Computed values

Crystal, Case, Method, Remark, Mean Bader charge of Ta [e], Mean Bader charge of Hf [e], Mean Bader charge of Sr [e], Mean Bader charge of O [e]
"tetragonal P42/nmc HfO₂ with Sr and Ta substituting 6.25% and 12.5% of the cations, respectively", "zero stress, one Hf₂₆Ta₄Sr₂O₆₄ special quasirandom structure (SQS)", r2SCAN+rVV10, "the tetragonal cell is distorted, and is tetragonal only on average", 3.03, 2.73, 1.59, -1.35